First-principles data

[DFT-r2SCAN] Ba₈Sr₆Ir (space group #148): computed band gap = 0.00 eV
[DFT-r2SCAN] SrZn2AlSi (space group I4mm), (100) surface, 8.5 Å film: density of states within about 0.2 eV of the Fermi level = 0.382 states/eV per atom